Computed values

Task: estimate the SG4 result for Bi2CaO6Zr (space group R-3, No. 148).
Answer: Debye temperature from elastic constants 349.0 K

Task: estimate the GGA-PBEsol result for C5Ge3 (space group P1, No. 1).
Answer: Debye temperature from elastic constants 576.0 K

Q: What does GGA-PBEsol give for BaBi2O2SrTe3 (space group Cm, No. 8)?
A: The Debye temperature from elastic constants is 179.6 K.

Q: What does r²SCAN give for Ag2PbS2 (space group P-3m1, No. 164)?
A: The Debye temperature from elastic constants is 204.9 K.

Q: What does PET-OMAD-S (machine-learned potential) give for GeSi7Sn2 (space group Imm2, No. 44)?
A: The Debye temperature from elastic constants is 364.0 K.

Q: What does GGA-PBEsol give for Au2Li2S4Ti (space group I-42m, No. 121)?
A: The Debye temperature from elastic constants is 208.8 K.

Task: estimate the r²SCAN result for CsScO2 (space group P63/mmc).
Answer: Debye temperature from elastic constants 418.0 K

Q: What does GGA-PBEsol give for HgLi2Se2SiTe2 (space group Fmm2, No. 42)?
A: The Debye temperature from elastic constants is 171.5 K.